Computed values

According to optB86b-vdW on r²SCAN geometries, Sc on Nb's site in NbB2 (P6/mmm) (remark: not checked against measurements) has a heat of solution of scandium (references: bulk Sc and bulk Nb) of -1.49 eV.